4H-silicon carbide, Mg–Mg defect pair (Mg_Si–Mg_Si), 4H polytype, charge -1, spin 3/2, on the hexagonal site of Si and the quasi-cubic site of Si, about C1 symmetry, nucleus: C with 3 Si at 1.82 to 1.84 Å and 1 Mg at 2.09 Å, 3.24 Å from the atom with the most spin | PBEsol on HSE06 geometries | isotropic HFCC for ¹³C 7.06 MHz | anisotropic ¹³C HFC A_aniso (A∥ = A_iso + 2A_aniso) 4.24 MHz | Voronoi spin population of the atom 0.153 electrons